potassium cyanamide [C2/m, No. 12] | hybrid DFT (HSE06) | E$_{form}$: -0.50 eV atom⁻¹
CdBe$_4$S$_4$Se [I$\bar{4}$m2, No. 119] | hybrid DFT (HSE06) (remark: doubtful: it includes the strain energy of another functional's geometry) | E$_{form}$: -1.00 eV atom⁻¹
BeHgCd$_2$S$_4$ [R3m, No. 160] | DFT (r2SCAN) | E$_{form}$: -0.67 eV atom⁻¹
BaZnSi [P6$_3$/mmc, No. 194] | MACE-MPA-0 (machine-learned potential) | E$_{form}$: -0.37 eV atom⁻¹
Ba$_2$SrHf$_2$O$_7$ [I4/mmm, No. 139] | hybrid DFT (HSE06) | E$_{form}$: -3.31 eV atom⁻¹
ordered FrZn$_{0.5}$Cd$_{0.5}$I$_3$ [P$\bar{3}$m1, No. 164] | PET-MAD-S 1.6 (machine-learned potential) | E$_{form}$: -1.28 eV atom⁻¹
InGaTe$_2$S [Cm, No. 8] | BEEF-vdW | E$_{form}$: -0.36 eV atom⁻¹
TaNbMo [I4/mmm, No. 139] | DFT (r2SCAN) | E$_{form}$: -0.07 eV atom⁻¹
HfWSi2C4 [P3m1] | AM05 | E$_{form}$: 0.14 eV atom⁻¹
NiPdIn$_4$ [P4/mmm, No. 123] | DFT (LDA) (remark: doubtful: it includes the strain energy of another functional's geometry) | E$_{form}$: -0.29 eV atom⁻¹
chalcopyrite CdSnSb$_2$ | DFT (PBEsol) | E$_{form}$: 0.00 eV atom⁻¹
W$_5$Ag [Cmmm, No. 65] | PET-OMat-S (machine-learned potential) | E$_{form}$: 0.42 eV atom⁻¹
Zr$_2$N$_2$Se [P$\bar{3}$m1, No. 164] | vdW-DF2 | E$_{form}$: -1.88 eV atom⁻¹
ScRhCuZn [F$\bar{4}$3m, No. 216] | OFR2 | E$_{form}$: -0.46 eV atom⁻¹
TiNbMoSi$_6$ [P2, No. 3] | optPBE-vdW | E$_{form}$: -0.41 eV atom⁻¹
Ge$_7$C [Cm, No. 8] | DFT (LDA) | E$_{form}$: 0.34 eV atom⁻¹
AgLi$_4$NBr$_2$ [R$\bar{3}$m, No. 166] | DFT (PBEsol) | E$_{form}$: -0.71 eV atom⁻¹
Sr$_4$OSe$_3$ [R$\bar{3}$m, No. 166] | SevenNet-l3i5 (machine-learned potential) | E$_{form}$: -2.12 eV atom⁻¹
Ti$_6$NbV$_2$Zn$_3$ [Cmmm, No. 65] | AM05 (remark: doubtful: it includes the strain energy of another functional's geometry) | E$_{form}$: -0.08 eV atom⁻¹
ordered Ga$_{0.75}$Al$_{0.25}$As$_{0.75}$Sb$_{0.25}$ [R3m, No. 160] | DFT (PBEsol) | E$_{form}$: -0.26 eV atom⁻¹
ScZrRu$_2$ [Fm$\bar{3}$m, No. 225] | TM (remark: doubtful: it includes the strain energy of another functional's geometry) | E$_{form}$: -0.62 eV atom⁻¹
B5N4Sb [I-4m2] | SevenNet-l3i5 (machine-learned potential) | E$_{form}$: -0.58 eV atom⁻¹
KRhSe$_2$ [R$\bar{3}$m, No. 166] | vdW-DF3-opt2 | E$_{form}$: -0.74 eV atom⁻¹
Ba2CaWO6 [I4/m] | DFT (PBEsol) | E$_{form}$: -2.93 eV atom⁻¹